Simulation summary

| Formula | Symmetry | Theory | Calculated VBM–CBM gap [eV] |
|---|---|---|---|
| orthorhombic TaCo2Ni | Ama2, No. 40 | DFT-r2SCAN | 0.00 |
| monoclinic Cs2Pd6Tl3Pb7 | Pm, No. 6 | r2SCAN+rVV10 | 0.00 |